Within r2SCAN, the point defect Vac_N⁰ (site 4 of 4) in Ba₂NbN₃ [C2/c] (vs. pure elements, 24 atoms/cell) is found to have a ΔEf of 3.66 eV.
Within HSE06, the (100) surface plane of orthorhombic perovskite YGaO₃ (11.1 Å thick film) is found to have a calculated minimum direct band gap of 4.363 eV.
The point defect Ba_Ca in CaMgSc₄O₈ [R3m] (1 out of 4) was studied in r2SCAN+rVV10, where its substitution energy equals 3.32 eV.
Within r2SCAN, the point defect Vac_Ca⁰ in Ca₂CuN₂ [I4/mmm] (25-atom supercell) is found to have a near-Fermi-level density of states (DOS, window half-width ≈ 0.4 eV) of 0.660 states/eV per atom.